Calculated properties

- HfBe$_7$ [P$\bar{6}$m2]: PBEsol (remark: doubtful: the cell and its end members may not have kept one structure) energy of mixing from Be and Hf in the P63/mmc structure 282.3 meV/atom